First-principles data

[r2SCAN+U] Li2CrO3 (P2/c, no. 13): volumetric mass density = 3.27 g/cm³
[r2SCAN+rVV10] Na3TaS4 (P-421c): volumetric mass density = 3.48 g/cm³, E_compound − E_competing phases = 19 meV/atom, cohesive energy Ec = 4.33 eV per atom
[r2SCAN+rVV10] cubic K2PtI6: volumetric mass density = 5.02 g/cm³, cohesive energy Ec = 2.71 eV per atom [observed: density = 4.96 g/cm³ (298 K)]
[r²SCAN] Sc2Zr13Al5 (I4/mmm, no. 139): volumetric mass density = 5.57 g/cm³, E_compound − E_competing phases = 17 meV/atom, cohesive energy Ec = 5.29 eV per atom, density of states at the Fermi level = 0.80 per eV per atom
[r2SCAN+rVV10] EuBi2O4 (R-3m, no. 166): volumetric mass density = 8.51 g/cm³, cohesive energy Ec = 4.59 eV per atom, density of states at the Fermi level = 0.72 per eV per atom
[r²SCAN] K2LiCuF6 (Fm-3m): volumetric mass density = 3.54 g/cm³, cohesive energy Ec = 3.88 eV per atom
[GGA-PBE] Rb3ScBr6 (P21/c): volumetric mass density = 3.30 g/cm³, E_compound − E_competing phases = -1 meV/atom, cohesive energy Ec = 3.26 eV per atom
[r2SCAN+rVV10] hexagonal Bi2Ge2Te5: volumetric mass density = 7.07 g/cm³, cohesive energy Ec = 3.00 eV per atom, density of states at the Fermi level = 0.06 per eV per atom [observed: density = 7.17 g/cm³ (trigonal, 293 K, from X-ray cell)]